Computed values

| crystal | case | functional | remark | result |
|---|---|---|---|---|
| a Si vacancy near the interface of HfSiO4 on Si(001) | 4.6 Å into the Si from interface 1, the upper (001) face of Si against HfSiO4, at a site bonded to 4 Si | HISS | one site in one model; a nearby site is lower; a lower state of another sort isn't counted; not converged with the cell's size; the same calculation in HSE06 missed its lab check | defect effective U parameter centered on charge state +1 0.35 eV; defect effective U parameter centered on charge state 0 0.73 eV; defect effective U parameter centered on charge state -1 0.40 eV |
| As vacancy near the pseudomorphic Al0.25Ga0.75As/GaAs(001) interface | 0.7 Å into the GaAs from interface 1, at a site bonded to 4 Ga | HISS | one site in one model; the same calculation in HSE06 missed its lab check | defect effective U parameter centered on charge state +2 -0.20 eV; defect effective U parameter centered on charge state +1 0.95 eV; defect effective U parameter centered on charge state 0 -0.09 eV |
| O at an interstitial site in amorphous Ga-Zn oxide (Ga:Zn = 1:5 at. ratio) | at a site where it rests at charge 0 as a peroxide ion, with O bonded to Zn at 2.02 Å, Zn at 2.03 Å, Zn at 2.10 Å, and O bonded to Zn at 1.96 Å, Zn at 2.16 Å | DD-PBE0 | a learned potential made the glass; not checked against measurements, and a related check on crystals missed; a single hole may be bound too weakly; one site in one model; a lower form exists; includes a lasting rearrangement of the glass | effective correlation energy U -0.98 eV |
| interstitial oxygen near the interface between amorphous HfO2 and the underlying amorphous InGaZn4O7 | 4.0 Å into the amorphous InGaZn4O7 from interface 2, bonded to 1 O at charge +2, bonded to 4 Zn at charge -2 | HSE | one site in one model; this method missed its lab check | defect effective U parameter centered on charge state -1 -0.67 eV |
| nitrogen on the oxygen site near the Al2O3/GaN(0001) interface | 1.8 Å into the amorphous Al2O3 from interface 2, the N face, (000-1), of GaN against Al2O3, at a site bonded to 3 Al | r²SCAN | one site in one model; the defect moves or rebonds away from this site; the same calculation in HSE06 missed its lab check | defect effective U parameter centered on charge state 0 0.77 eV |
| O interstitial defect in the vicinity of the orthorhombic Hf0.5Zr0.5O2(100)/a-Al2O3 interface | 4.1 Å into the amorphous Al2O3 from interface 1, bonded to 3 Al at charge 0, bonded to 3 Al at charge -2 | TASK | one site in one model; the defect moves or rebonds away from this site; its depth differs with its charge; the same calculation in HSE06 missed its lab check | defect effective U parameter centered on charge state -1 -1.59 eV |
| substitutional C on an Hf site near the amorphous HfO2/amorphous SiO2 interface | 0.1 Å into the amorphous SiO2 from interface 2, at a site bonded to 7 O | HSE | one site in one model; includes a wider rearrangement of the stack; not converged with the cell's size; this method missed its lab check | defect effective U parameter centered on charge state 0 4.00 eV; defect effective U parameter centered on charge state -1 -1.89 eV; defect effective U parameter centered on charge state -2 2.51 eV; defect effective U parameter centered on charge state -3 -1.08 eV |
| interstitial oxygen near the interface between amorphous Al2O3 and the underlying amorphous In3GaZn2O8 | 1.3 Å into the amorphous Al2O3 from interface 1, bonded to 2 O at charge +2, bonded to 3 Al at charge -2 | TASK | one site in one model; includes a wider rearrangement of the stack; not converged with the cell's size; its depth differs with its charge; the same calculation in HSE06 missed its lab check | defect effective U parameter centered on charge state +1 1.31 eV |
| interstitial O near the interface of amorphous HfO2 on amorphous In3GaZn2O8 | 5.9 Å into the amorphous HfO2 from interface 1, bonded to 2 Hf + 1 O at charge +2, bonded to 3 Hf at charge -2 | TASK | one site in one model; includes a wider rearrangement of the stack; the defect moves or rebonds away from this site; not converged with the cell's size; its depth differs with its charge; the same calculation in HSE06 missed its lab check | defect effective U parameter centered on charge state -1 -0.78 eV |
| interstitial O near the interface of amorphous Al2O3 on amorphous SiO2 | 2.7 Å into the amorphous Al2O3 from interface 1, bonded to 1 Al + 1 Si at charge 0, bonded to 3 Al at charge -2 | HISS | one site in one model; includes a wider rearrangement of the stack; the defect moves or rebonds away from this site; not converged with the cell's size; its depth differs with its charge; the same calculation in HSE06 missed its lab check | defect effective U parameter centered on charge state -1 -1.64 eV |
| interstitial O in the Al2O3/Ge(001) interface region | 1.5 Å into the Ge from interface 2, the lower (001) face of Ge against Al2O3, bonded to 2 Ge at charge 0, bonded to 1 Al + 2 Ge at charge -2 | HSE | one site in one model; not converged with the cell's size; this method missed its lab check | defect effective U parameter centered on charge state -1 -0.68 eV |
| interstitial O atom near the interface of Al2O3 with Al0.25Ga0.75N(0001) | 5.9 Å into the Al0.25Ga0.75N from interface 1, the Ga face, (0001), of Al0.25Ga0.75N against Al2O3, bonded to 1 Al + 3 Ga at charge +2, bonded to 1 Al + 2 Ga at charge -2 | r²SCAN | one site in one model; its depth differs with its charge; the same calculation in HSE06 missed its lab check | defect effective U parameter centered on charge state -1 -0.78 eV |
| a-In-Ga-Zn-O (In:Ga:Zn = 2:1:2) containing an O_i defect | at a site where it rests at charge 0 as a peroxide ion, with O bonded to Zn at 1.99 Å, Zn at 2.05 Å, and O bonded to Ga at 2.10 Å, In at 2.24 Å, Zn at 2.25 Å | HSE06 (relaxed in HSE06) | a learned potential made the glass; not checked against measurements, and a related check on crystals missed; one site in one model | effective correlation energy U -0.88 eV |
| H_i near the interfaces of the Hf0.5Zr0.5O2/SiO2/Si(001) stack | 0.7 Å into the amorphous SiO2 from interface 2, the first interface of SiO2 with Hf0.5Zr0.5O2, bonded to 1 O at charge +1, bonded to 1 Hf at charge -1 | r²SCAN | one site in one model; the H stays a proton, with its electrons on the stack's own atoms; its depth differs with its charge; the same calculation in HSE06 missed its lab check | defect effective U parameter centered on charge state 0 -3.91 eV |
| V_Si near the SiO2/4H-SiC(1-100) interface | 5.5 Å into the 4H-SiC from interface 1, at a site bonded to 4 C | HSE | one site in one model; the defect moves or rebonds away from this site; this method missed its lab check | defect effective U parameter centered on charge state +1 0.80 eV; defect effective U parameter centered on charge state 0 0.21 eV; defect effective U parameter centered on charge state -1 0.24 eV |
| substitutional As on the Ga site near the interface of Al2O3 on cation-terminated In0.5Ga0.5As(001) | 9.3 Å into the In0.5Ga0.5As from interface 2, the lower cation-terminated (001) face of In0.5Ga0.5As against Al2O3, at a site bonded to 4 As | TASK | one site in one model; the same calculation in HSE06 missed its lab check | defect effective U parameter centered on charge state +1 0.36 eV |
| interstitial H in the GeO2/Ge(110) interface region | 5.6 Å into the amorphous GeO2 from interface 2, bonded to 1 O at charge +1, bonded to 1 O at charge -1 | r²SCAN | one site in one model; its rebonding leaves an atom further out short of a bond; the H stays a proton, with its electrons on the stack's own atoms; the same calculation in HSE06 missed its lab check | defect effective U parameter centered on charge state 0 0.04 eV |
| interstitial H near the interface of SiO2 on Si(001) (model 2) | 1.2 Å into the Si from interface 1, bonded to 2 Si at charge +1, bonded to 1 O at charge -1 | TASK | one site in one model; the H stays a proton, with its electrons on the stack's own atoms; the same calculation in HSE06 missed its lab check | defect effective U parameter centered on charge state 0 0.34 eV |
| interstitial oxygen close to the interface of amorphous Al2O3 with the (001) face of In2O3 in the bixbyite structure | 0.0 Å into the amorphous Al2O3 from interface 2, bonded to 2 Al + 1 O at charge +2, bonded to 4 In at charge -2 | r²SCAN | one site in one model; its depth differs with its charge; the same calculation in HSE06 missed its lab check | defect effective U parameter centered on charge state 0 1.60 eV |
| vacancy on the Si site near the interface of the ZrO2/SiO2 layers on Si(001) | 7.2 Å into the Si from interface 1, the upper (001) face of Si against SiO2, at a site bonded to 4 Si | r²SCAN | one site in one model; a nearby site is lower; a lower state of another sort isn't counted; the defect moves or rebonds away from this site; not converged with the cell's size; the same calculation in HSE06 missed its lab check | defect effective U parameter centered on charge state -1 0.21 eV |
| near-interfacial V_O in an amorphous La2O3/SiO2 bilayer, both layers amorphous | 4.0 Å into the amorphous La2O3 from interface 2, at a site bonded to 4 La | TASK | one site in one model; not converged with the cell's size; the same calculation in HSE06 missed its lab check | defect effective U parameter centered on charge state 0 -0.12 eV; defect effective U parameter centered on charge state -1 0.52 eV |
| interstitial O near the interface of amorphous SiO2 on amorphous InGaZnO4 (model 2) | 6.3 Å into the amorphous InGaZnO4 from interface 2, bonded to 1 Ga + 1 In + 1 Zn at charge +2, bonded to 1 Ga + 1 In + 1 Zn at charge -2 | r²SCAN | one site in one model; the defect moves or rebonds away from this site; the same calculation in HSE06 missed its lab check | defect effective U parameter centered on charge state +1 0.34 eV |
| O at an interstitial site in amorphous Ga-Zn oxide (Ga:Zn = 1:1 at. ratio) | at a site where it rests at charge 0 as a peroxide ion, with O bonded to Zn at 1.96 Å, Zn at 2.07 Å, and O bonded to Zn at 2.03 Å, Zn at 2.16 Å, Zn at 2.19 Å, Zn at 2.42 Å | r²SCAN | a learned potential made the glass; not checked against measurements, and a related check on crystals missed; a single hole may be bound too weakly; one site in one model; may include the glass's own relaxation; a lower form of another sort isn't counted | effective correlation energy U -0.12 eV |
| near-interfacial V_O in an amorphous Y2O3/SiO2 bilayer, both layers amorphous | 0.7 Å into the amorphous Y2O3 from interface 1, at a site bonded to 1 Si + 3 Y | HSE | one site in one model; a nearby site is lower; a lower state of another sort isn't counted; a lower structure may be missing; this method missed its lab check | defect effective U parameter centered on charge state +1 0.38 eV |